Simulation summary

According to r2SCAN+rVV10, Zr(NMe2)4 adsorbed on α-cristobalite SiO2(101) with 2.4 OSiMe3 and 2.4 OH per nm² (undissociated, 0.61 molecules/nm²) (remark: not checked against measurements; one of several forms of this termination) has an adsorption energy, negative when adsorption is favourable of -0.85 eV.